Computed values

RPBE ΔSCF on r²SCAN+rVV10 geometries run on bare C54-TiSi2(001), surface Ti atom (bonded to 8 Si, and to Br of the adsorbate; 0.1 Å above the adsorbate-free surface's top heavy atom; one of 2 alike) beside intact adsorbed TiBr4, coverage 0.64 per nm² (remark: its lab check passed, but had no case like this; the thin slab distorts; the surface is metastable, as it has a lower form; partly dissociated, with a bond stretched by over 18%) finished: XPS chemical shift of Ti 2p3/2 from the substrate component = 0.65 eV
LAK on r²SCAN geometries run on amorphous In-Zn oxide (In:Zn = 5:1), In atom (neighbours O at 2.14, 2.15, 2.20, 2.33 and 2.41 Å; H at 1.77 Å; nearest metal Zn at 3.06 Å; 1.77 Å from the defect) at interstitial H (charge -1; as H on metal; nearest metals In at 1.8 Å, In at 1.9 Å, In at 3.0 Å, In at 3.5 Å and Zn at 3.6 Å) (remark: such values missed their lab check, which had only other elements; a learned potential made the glass; usually not the lowest form at this charge; the sign means little, as η is near 1) finished: ¹¹⁵In quadrupolar coupling constant C_Q = -210 MHz, electric field gradient asymmetry parameter = 0.97
r2SCAN meta-GGA run on PtAl2 (Fm-3m), fluorite-type structure, under a constant hydrostatic tension of 2 GPa, in tension along [100], other stresses relaxed, stress and strain counted from the hydrostatic state (remark: past the first instability in r2SCAN) finished: stiffness of the softest long-wavelength acoustic mode at a tensile strain of 10% = -4.0 GPa, stiffness of the softest long-wavelength acoustic mode at a tensile strain of 12.5% = -14.0 GPa, stiffness of the softest long-wavelength acoustic mode at a tensile strain of 20% = -34.5 GPa, stiffness of the softest long-wavelength acoustic mode at a tensile strain of 30% = -58.6 GPa, stiffness of the softest long-wavelength acoustic mode at a tensile strain of 45% = -27.6 GPa
r2SCAN meta-GGA run on cubic NbN (Fm-3m), under [211] uniaxial tensile stress (remark: in r2SCAN the structure is unstable, or nearly so, even before it's strained) finished: true stress at 1% tensile strain = 2.20 GPa, true stress at 2.5% tensile strain = 5.72 GPa, true stress at 5% tensile strain = 11.5 GPa, true stress at 7.5% tensile strain = 16.0 GPa, true stress at 10% tensile strain = 18.0 GPa, true stress at 12.5% tensile strain = 20.8 GPa
r²SCAN+rVV10 run on HfF4(100) with a single HfF4 unit added, reaction Hf* + 4 F* + Si(CH3)3(OCH3)(g) → HfF3(OCH3)(g) + SiF(CH3)3(g) at the added Hf atom (originally bonded to 6 F), periodic surface cell, 1.52 nm² in area (remark: this method missed its lab check on which materials etch) finished: ΔE_rxn per atom removed (overall reaction) = 1.93 eV
r2SCAN meta-GGA run on amorphous InGaZnO_x (In/Ga/Zn molar ratio 1/3/6), Zn atom (bonded to 4 O; 2.42 Å from the defect) at interstitial H (charge -1; as a hydroxyl; nearest metals Zn at 2.4 Å, Ga at 2.4 Å, Ga at 2.6 Å, Ga at 2.8 Å and Zn at 3.1 Å) (remark: such values missed their lab check; a learned potential made the glass; metals trap two of the electrons, and in HSE06 such forms are almost never as stable as charge +1; the sign means little, as η is near 1) finished: electric quadrupole interaction constant C_Q(⁶⁷Zn) = 19.3 MHz, electric field gradient asymmetry parameter = 0.99
HSE06 hybrid DFT run on h-BN (P63/mmc), Be on B's site next to a vacancy of N, at the measured lattice, charge +1, spin 1/2, about Cs symmetry, nucleus: B with 3 N at 1.40 to 1.48 Å, 2.57 Å from the atom with the most spin, mean of 2 alike (remark: this charge is never the stable one) finished: CQ(¹¹B) = 3.62 MHz, asymmetry parameter η = 0.43, spin density integrated over the atom's Voronoi cell = 0.003 electrons, PAW-sphere s spin population of the atom = 0.001 electrons, spin-up minus spin-down p occupation in the atom's PAW sphere = 0.002 electrons
PBE0-D3(BJ)//ωB97X-D3(BJ) run on the gas-phase silylation Sc(Me-amd)Cp2 + Si2H6 → Sc(SiH3)Cp2 + SiH3N(C(CH3)(NCH3))(CH3), Me-amd: N,N'-dimethylacetamidinate (remark: not checked against measurements; the saddle lies below the separated products; part of the path wasn't followed, so the barrier may be higher) finished: enthalpy of activation at 298 K (singlet pathway, from separated reactants) = 75.9 kJ mol⁻¹
r2SCAN meta-GGA run on amorphous In-Ga oxide (In:Ga = 1:1), O atom (bonded to 3 In and 1 Ga; 3.24 Å from the defect) at an O vacancy (charge 0; the missing O was bonded to 2 In and 2 Ga; nearest metals Ga at 1.3 Å, In at 1.9 Å, In at 2.2 Å, Ga at 2.6 Å and Ga at 3.6 Å) (remark: such values missed their lab check; a learned potential made the glass) finished: ¹⁷O C_Q = 1.72 MHz, electric field gradient asymmetry parameter = 0.74
r²SCAN on HSE06 geometries run on wurtzite GaN (P63mc), Ca on Ga's site next to P on N's site, charge 0, spin 1/2, about C3v symmetry, nucleus: N with 4 Ga at 1.95 to 1.97 Å, 3.13 Å from the atom with the most spin, mean of 3 alike finished: ¹⁴N nuclear quadrupole coupling constant = 0.45 MHz, spin density integrated over the atom's Voronoi cell = 0.065 electrons
collision theory for hard spheres 5 Å across run on the gas-phase ligand exchange IrCl3 + AlH(CH3)2 → IrHCl2 + Al(CH3)2Cl (remark: not checked against measurements; no saddle was found, and the real rate may be far lower; one step's saddle wasn't found in DFT) finished: upper bound on log10 k_HPL at 100 °C (k in cm³/molecule/s) = -9.5, upper bound on log10 k_HPL at 200 °C (k in cm³/molecule/s) = -9.4, upper bound on log10 k_HPL at 300 °C (k in cm³/molecule/s) = -9.4, upper bound on log10 k_HPL at 400 °C (k in cm³/molecule/s) = -9.4
r²SCAN ΔSCF on HSE06 geometries run on amorphous InGaZnO4 capped with amorphous SiO2 (model no. 2), Si atom (bonded to 3 O at 1.62 Å and 1 N at 1.67 Å; bonded to the added N; 3.2 Å into the amorphous SiO2 from the interface) at an O vacancy with added N (charge -1; 1.7 Å into the amorphous SiO2 from the interface) in a stack (remark: atoms' shifts narrowly missed their lab check; one small model of the interface; the frozen core made Si's shifts 12% too large in test molecules) finished: defect-induced shift in the Si 2p binding energy of the same atom = -0.27 eV
r2SCAN meta-GGA run on Hf at the coincidence-lattice interface between Cu(111) and Si-terminated 3C-SiC(111), one solute atom per 0.72 nm², with SiC strained -1.4% and -1.4% to fit a 13:9 surface-cell match at 13.9° rotation (remark: not checked against measurements; an idealized interface, with no sites tried inside the SiC) finished: min E_seg vs. substitutional solute in bulk Cu (E_seg < 0: segregation favored) = -0.94 eV
r2SCAN meta-GGA run on cubic TaKO3 (Pm-3m), cleavage on the (100) plane, cubic perovskite, cut between planes 2.00 Å apart, K–O-terminated on one side and Ta–O-terminated on the other (remark: on a k-mesh that may miss the band edges) finished: theoretical band gap at a rigid opening of 1.4 Å = 0.00 eV, theoretical band gap at a rigid opening of 1.9 Å = 0.00 eV, theoretical band gap at a rigid opening of 2.6 Å = 0.00 eV, theoretical band gap at a rigid opening of 3.6 Å = 0.00 eV
RPBE//r²SCAN+rVV10 run on SiO2(101) (α-cristobalite, 4.9 single silanols/nm²), reaction O-AlEt2* + N2O → O-AlEt(OEt)* + N2 (oxidant's insertion; following O-H* + AlEt3 → O-AlEt2* + C2H6; the grafted Al is bonded to one O and one OH of the surface), simulation box cross-sectional area: 1.63 nm2 (remark: not checked against measurements) finished: initial-state adsorption energy ΔE_ads (negative if energetically favourable) = 0.15 eV, reaction energy from separated reactants to separated products = -3.51 eV, energy of the separated products relative to the separated reactants for the best site identified = -3.51 eV, energy change on going from infinitely separated reactants to surface-bound products, before any desorb = -3.38 eV, desorption energy E_des of the gaseous product = -0.13 eV
HSE06 hybrid DFT run on rutile SnO2, Sn-site Ca, charge +1, spin 3/2, about Cs symmetry, nucleus: Sn with 6 O at 1.97 to 2.14 Å, 2.14 Å from the atom with the most spin (remark: the ground state is unsure) finished: spin density integrated over the atom's Voronoi cell = -0.006 electrons, PAW-sphere s spin population of the atom = -0.003 electrons, spin-up minus spin-down p occupation in the atom's PAW sphere = -0.007 electrons, d-orbital spin population in the atom's PAW sphere = -0.003 electrons, f component of the site's PAW-sphere spin magnetisation = 0.001 electrons